DFT results

Task: estimate the r2SCAN result for monoclinic PtCu4O5 (P2/m, monoclinic) (at T = 600 K).
Answer: phonon thermal conductivity 14 W/(m K), phonon thermal conductivity of the isotopically pure crystal 14 W/(m K), lattice thermal conductivity κL for 100 nm grains 9.4 W/(m K), phonon thermal diffusivity 4.0 mm²/s, isochoric volumetric heat capacity 3.46 MJ/(m³ K) and specific-heat-weighted anharmonic phonon linewidth in percent of frequency 1.9

Q: What does r2SCAN give for jadeite (AlNaSi2O6) (C2/c, monoclinic) (at T = 600 K)?
A: The phonon thermal conductivity is 4.7 W/(m K), the phonon thermal conductivity of the isotopically pure crystal is 4.7 W/(m K), the lattice thermal conductivity κL for 100 nm grains is 4.0 W/(m K), the phonon thermal diffusivity is 1.3 mm²/s, the isochoric volumetric heat capacity is 3.56 MJ/(m³ K) and the specific-heat-weighted anharmonic phonon linewidth in percent of frequency is 3.1.

Task: estimate the r²SCAN+U result for BiNiO(AsO4) (P-1) (at 600 K).
Answer: lattice thermal conductivity (κl) along [100] 2.6 W/(m K), phonon thermal conductivity along b 2.4 W/(m K) and LTC along the c-axis 2.5 W/(m K)

Q: What does r2SCAN give for orthorhombic InYBa2O5 (Cmc2_1, orthorhombic) (at T = 600 K)?
A: The phonon thermal conductivity is 1.4 W/(m K), the phonon thermal conductivity of the isotopically pure crystal is 1.4 W/(m K), the lattice thermal conductivity κL for 100 nm grains is 1.3 W/(m K), the phonon thermal diffusivity is 0.60 mm²/s, the isochoric volumetric heat capacity is 2.39 MJ/(m³ K) and the specific-heat-weighted anharmonic phonon linewidth in percent of frequency is 7.7.

Q: What does r2SCAN give for SrSnTeO6 (P312) (at 600 K)?
A: The phonon thermal conductivity is 4.0 W/(m K), the phonon thermal conductivity of the isotopically pure crystal is 4.0 W/(m K), the lattice thermal conductivity κL for 100 nm grains is 3.1 W/(m K), the phonon thermal diffusivity is 1.5 mm²/s, the isochoric volumetric heat capacity is 2.61 MJ/(m³ K) and the specific-heat-weighted anharmonic phonon linewidth in percent of frequency is 2.4.

Task: estimate the r2SCAN result for orthorhombic Cu2Ba2O5 (Pna2_1, orthorhombic) (at T = 600 K).
Answer: phonon thermal conductivity 1.4 W/(m K), phonon thermal conductivity of the isotopically pure crystal 1.4 W/(m K), lattice thermal conductivity κL for 100 nm grains 1.2 W/(m K), phonon thermal diffusivity 0.59 mm²/s, isochoric volumetric heat capacity 2.31 MJ/(m³ K) and specific-heat-weighted anharmonic phonon linewidth in percent of frequency 4.8

Q: What does r²SCAN+rVV10 give for rhombohedral TaBa3NaS6 (R-3c, rhombohedral) (at T = 300 K)?
A: The phonon thermal conductivity is 1.7 W/(m K), the phonon thermal conductivity of the isotopically pure crystal is 1.7 W/(m K), the lattice thermal conductivity κL for 100 nm grains is 1.2 W/(m K), the phonon thermal diffusivity is 1.1 mm²/s, the isochoric volumetric heat capacity is 1.49 MJ/(m³ K) and the specific-heat-weighted anharmonic phonon linewidth in percent of frequency is 3.1.

Q: What does r2SCAN give for rhombohedral IrMg3O6 (R-3, rhombohedral) (at T = 300 K)?
A: The lattice thermal conductivity (κl) along [100] is 5.6 W/(m K), the phonon thermal conductivity along b is 5.6 W/(m K) and the LTC along the c-axis is 5.1 W/(m K).

Task: estimate the r2SCAN result for monoclinic LaP5 (lanthanum pentaphosphide) (P2_1/m, monoclinic) (at T = 300 K).
Answer: phonon thermal conductivity 2.5 W/(m K), phonon thermal conductivity of the isotopically pure crystal 2.5 W/(m K), lattice thermal conductivity κL for 100 nm grains 1.9 W/(m K), phonon thermal diffusivity 1.5 mm²/s, isochoric volumetric heat capacity 1.63 MJ/(m³ K) and specific-heat-weighted anharmonic phonon linewidth in percent of frequency 1.6

Q: What does r2SCAN give for trigonal RaTlIO6 (P312, trigonal) (at T = 600 K)?
A: The phonon thermal conductivity is 1.0 W/(m K), the phonon thermal conductivity of the isotopically pure crystal is 1.0 W/(m K), the lattice thermal conductivity κL for 100 nm grains is 0.93 W/(m K), the phonon thermal diffusivity is 0.47 mm²/s, the isochoric volumetric heat capacity is 2.21 MJ/(m³ K) and the specific-heat-weighted anharmonic phonon linewidth in percent of frequency is 6.5.

Q: What does r2SCAN give for HfSi2O6 (C2/c) (at 600 K)?
A: The lattice thermal conductivity (κl) along [100] is 4.4 W/(m K), the phonon thermal conductivity along b is 4.5 W/(m K) and the LTC along the c-axis is 6.7 W/(m K).

Q: What does r2SCAN give for Ca2LaRuO6 (Pc) (at 300 K)?
A: The phonon thermal conductivity is 2.1 W/(m K), the phonon thermal conductivity of the isotopically pure crystal is 2.1 W/(m K), the lattice thermal conductivity κL for 100 nm grains is 1.6 W/(m K), the phonon thermal diffusivity is 0.83 mm²/s, the isochoric volumetric heat capacity is 2.52 MJ/(m³ K) and the specific-heat-weighted anharmonic phonon linewidth in percent of frequency is 3.2.

Task: estimate the r2SCAN result for Ti3P-type Ta3Si (at T = 600 K) (remark: metallic, and in good metals electrons carry most of the heat; by PBEsol, their part is 5.5 W/(m K) at 300 K; the lattice part leaves out scattering by electrons, so may be too high).
Answer: phonon thermal conductivity 5.5 W/(m K), phonon thermal conductivity of the isotopically pure crystal 5.5 W/(m K), lattice thermal conductivity κL for 100 nm grains 3.8 W/(m K), phonon thermal diffusivity 2.3 mm²/s, isochoric volumetric heat capacity 2.41 MJ/(m³ K) and specific-heat-weighted anharmonic phonon linewidth in percent of frequency 0.46

Q: What does r2SCAN give for orthorhombic Ta5B6 (Cmmm, orthorhombic) (at T = 600 K) (remark: metallic, and in good metals electrons carry most of the heat; the lattice part leaves out scattering by electrons, so may be too high)?
A: The lattice thermal conductivity (κl) along [100] is 32 W/(m K), the phonon thermal conductivity along b is 17 W/(m K) and the LTC along the c-axis is 25 W/(m K).

Task: estimate the r2SCAN result for moganite (SiO2) (C2/c) (at 300 K).
Answer: lattice thermal conductivity (κl) along [100] 7.5 W/(m K), phonon thermal conductivity along b 3.5 W/(m K) and LTC along the c-axis 6.7 W/(m K)
Experiment gives SiO2 (low quartz, P3121) a thermal conductivity of 6.5 W/(m K) (single crystal, in the basal plane, 298 K). Experiment gives SiO2 (quartz, P3121) a thermal conductivity of 11 W/(m K) (single crystal, along c, 273 to 290 K).

Task: estimate the r²SCAN+U result for tetragonal NiBa2O4 (I4/mmm, tetragonal) (at T = 300 K) (remark: metallic, and in good metals electrons carry most of the heat; the lattice part leaves out scattering by electrons, so may be too high).
Answer: lattice thermal conductivity (κl) along [100] 5.2 W/(m K), phonon thermal conductivity along b 5.2 W/(m K) and LTC along the c-axis 3.3 W/(m K)

Q: What does r2SCAN give for Sc2SiO5 (I41/amd) (at 300 K)?
A: The phonon thermal conductivity is 9.7 W/(m K), the phonon thermal conductivity of the isotopically pure crystal is 9.8 W/(m K), the lattice thermal conductivity κL for 100 nm grains is 7.2 W/(m K), the phonon thermal diffusivity is 4.1 mm²/s, the isochoric volumetric heat capacity is 2.35 MJ/(m³ K) and the specific-heat-weighted anharmonic phonon linewidth in percent of frequency is 2.1.
Measurements on Sc2SiO5 (monoclinic C2/c) find a thermal conductivity of 7.5 W/(m K) (single crystal, 303 K, undoped).

Task: estimate the r²SCAN+rVV10 result for orthorhombic MnCs2Te2 (Ibam, orthorhombic) (at T = 300 K).
Answer: lattice thermal conductivity (κl) along [100] 0.54 W/(m K), phonon thermal conductivity along b 0.45 W/(m K) and LTC along the c-axis 1.1 W/(m K)

Q: What does r2SCAN give for orthorhombic Zn2SrO3 (Immm, orthorhombic) (at T = 300 K)?
A: The lattice thermal conductivity (κl) along [100] is 4.5 W/(m K), the phonon thermal conductivity along b is 5.0 W/(m K) and the LTC along the c-axis is 4.1 W/(m K).

Q: What does r2SCAN give for rhombohedral CrRbSe2 (R3m, rhombohedral) (at T = 300 K)?
A: The lattice thermal conductivity (κl) along [100] is 5.4 W/(m K), the phonon thermal conductivity along b is 5.4 W/(m K) and the LTC along the c-axis is 2.5 W/(m K).

Q: What does r2SCAN give for CuMnIn4S8 (R3m) (at 600 K) (remark: metallic, and in good metals electrons carry most of the heat; the lattice part leaves out scattering by electrons, so may be too high)?
A: The lattice thermal conductivity (κl) along [100] is 1.8 W/(m K), the phonon thermal conductivity along b is 1.8 W/(m K) and the LTC along the c-axis is 1.6 W/(m K).

Task: estimate the r²SCAN+U result for rhombohedral SnZrMn2O6 (R3, rhombohedral) (at T = 300 K).
Answer: lattice thermal conductivity (κl) along [100] 7.3 W/(m K), phonon thermal conductivity along b 7.3 W/(m K) and LTC along the c-axis 6.8 W/(m K)

Q: What does r2SCAN give for monoclinic Sr2NaIO6 (P2_1/c, monoclinic) (at T = 300 K)?
A: The phonon thermal conductivity is 2.0 W/(m K), the phonon thermal conductivity of the isotopically pure crystal is 2.0 W/(m K), the lattice thermal conductivity κL for 100 nm grains is 1.5 W/(m K), the phonon thermal diffusivity is 0.82 mm²/s, the isochoric volumetric heat capacity is 2.39 MJ/(m³ K) and the specific-heat-weighted anharmonic phonon linewidth in percent of frequency is 2.8.

Task: estimate the r2SCAN result for GeSi7O16 (P3121) (at 300 K).
Answer: lattice thermal conductivity (κl) along [100] 2.8 W/(m K), phonon thermal conductivity along b 2.8 W/(m K) and LTC along the c-axis 5.2 W/(m K)

Task: estimate the r²SCAN+rVV10 result for defect chalcopyrite mercury selenogallate (at T = 300 K).
Answer: phonon thermal conductivity 2.1 W/(m K), phonon thermal conductivity of the isotopically pure crystal 2.2 W/(m K), lattice thermal conductivity κL for 100 nm grains 1.1 W/(m K), phonon thermal diffusivity 1.4 mm²/s, isochoric volumetric heat capacity 1.54 MJ/(m³ K) and specific-heat-weighted anharmonic phonon linewidth in percent of frequency 1.7

Task: estimate the r²SCAN+U result for Ba8V7O22 (C2/m) (at 600 K).
Answer: lattice thermal conductivity (κl) along [100] 1.0 W/(m K), phonon thermal conductivity along b 1.1 W/(m K) and LTC along the c-axis 0.92 W/(m K)

Task: estimate the r²SCAN+U result for Ba3Mn2O6 (I4/mmm) (at 300 K).
Answer: lattice thermal conductivity (κl) along [100] 4.3 W/(m K), phonon thermal conductivity along b 4.3 W/(m K) and LTC along the c-axis 3.0 W/(m K)

Task: estimate the r2SCAN result for δ-yttrium sesquisulfide (P2_1/m, monoclinic) (at T = 300 K).
Answer: lattice thermal conductivity (κl) along [100] 2.7 W/(m K), phonon thermal conductivity along b 4.2 W/(m K) and LTC along the c-axis 2.2 W/(m K)

Q: What does r2SCAN give for Mg4SnSi (R-3m) (at 600 K)?
A: The lattice thermal conductivity (κl) along [100] is 2.8 W/(m K), the phonon thermal conductivity along b is 2.8 W/(m K) and the LTC along the c-axis is 2.2 W/(m K).

Task: estimate the r²SCAN+rVV10 result for LaMg3Sb3 (R-3) (at 300 K).
Answer: phonon thermal conductivity 3.5 W/(m K), phonon thermal conductivity of the isotopically pure crystal 3.5 W/(m K), lattice thermal conductivity κL for 100 nm grains 1.9 W/(m K), phonon thermal diffusivity 2.7 mm²/s, isochoric volumetric heat capacity 1.28 MJ/(m³ K) and specific-heat-weighted anharmonic phonon linewidth in percent of frequency 1.1

Q: What does r²SCAN+rVV10 give for CsCl-type caesium bromide (at T = 300 K)?
A: The phonon thermal conductivity is 1.2 W/(m K), the phonon thermal conductivity of the isotopically pure crystal is 1.2 W/(m K), the lattice thermal conductivity κL for 100 nm grains is 0.83 W/(m K), the phonon thermal diffusivity is 1.1 mm²/s, the isochoric volumetric heat capacity is 1.06 MJ/(m³ K) and the specific-heat-weighted anharmonic phonon linewidth in percent of frequency is 4.6.
In experiments on it, the thermal conductivity is 0.94 W/(m K) (300 K).

Task: estimate the r2SCAN result for tetragonal NaAuF4 (sodium tetrafluoroaurate(III)) (I4/mcm, tetragonal) (at T = 300 K).
Answer: phonon thermal conductivity 1.5 W/(m K), phonon thermal conductivity of the isotopically pure crystal 1.5 W/(m K), lattice thermal conductivity κL for 100 nm grains 1.3 W/(m K), phonon thermal diffusivity 0.60 mm²/s, isochoric volumetric heat capacity 2.58 MJ/(m³ K) and specific-heat-weighted anharmonic phonon linewidth in percent of frequency 5.3